First-principles data

Crystal  System  Functional  Remark  Result
amorphous InGaZnO4 of low density (5.53 g/cm³)  Ga atom (neighbours O at 1.83, 1.85 and 1.90 Å; nearest metal Zn at 2.87 Å; 1.69 Å from the defect) with the most spin in its sphere at an O vacancy (charge +1; the missing O was bonded to 1 In, 1 Ga and 1 Zn; nearest metals Ga at 1.7 Å, Zn at 1.9 Å, In at 2.3 Å, Ga at 2.8 Å and Ga at 3.3 Å)  HSE06 on r2SCAN geometries  not checked against measurements; a learned potential made the glass; this method's Ga and In couplings were 30 to 70% too small in two measured radicals; the isotropic part lacks core polarization; this form is never the stable one in HSE06  isotropic ⁶⁹Ga hyperfine interaction A_iso 1640 MHz; ⁶⁹Ga principal HFCC (smallest in magnitude) 1571 MHz; ⁶⁹Ga hyperfine principal value (intermediate in magnitude) 1573 MHz; ⁶⁹Ga hyperfine principal value (largest in magnitude) 1777 MHz
amorphous SiO2 with 4.1 OH/nm²  H2 adsorbed on a full inhibitor layer of 2,2,6,6-tetramethyl-3,5-heptanedione (enol) (bound by Hthd + OH* → C11H19O2* + H2O; 1.4 per nm²), 1.45 nm² slab cell, gas phase at 10 Pa  transition-state theory on r2SCAN+rVV10  this method missed its lab check on layers' densities and losses; one patch of a glass that a learned potential made; the reference surface relaxed to a lower form; the slab has a lower form  base-10 logarithm of the equilibrium fractional coverage of the intact adsorbate at 250 °C, without reactions -8.6